Simulation summary

- CaMoON2 (P1): DFT-r2SCAN dE_g/dP -30.6 meV/GPa, calculated volume deformation potential of the band gap a_V 3.63 eV, bulk modulus B 119 GPa